Simulation summary

Task: estimate the HSE06 on r2SCAN+rVV10 geometries result for a free-standing (010) film of 6 cation layers cut from monoclinic (P21/c) ZrO2 (with 4 H2O taken up on each face per 27 Å² cell) (remark: not checked against measurements; some molecules are loosely bound and turn easily; sensitive to the arrangement of H; the k-mesh can miss a band edge).
Answer: energy from the valence band maximum to the vacuum level (average of both surfaces) 7.71 eV, E_vac − E_CBM averaged over both faces 2.33 eV and computed energy band gap (counting any surface states) 5.37 eV

Q: What does r2SCAN+rVV10 give for a slab model of the orthorhombic Pca21 Hf0.5Zr0.5O2 (010) surface (free-standing, 6 cation layers) (polar axis c, Hf and Zr in alternate planes, with 1 × (O replaced by 2 Cl) on each face per 27 Å² cell) (remark: the same calculation in HSE06 missed its lab check; the k-mesh can miss a band edge)?
A: The IP (bulk VBM, average of both sides) is 8.89 eV.

Task: estimate the r2SCAN+rVV10 result for a slab model of the orthorhombic Pca21 HfO2 (100) surface (free-standing, 4 cation layers) (polar axis c, bare) (remark: the same calculation in HSE06 missed its lab check; the k-mesh can miss a band edge).
Answer: IP (bulk VBM, average of both sides) 7.94 eV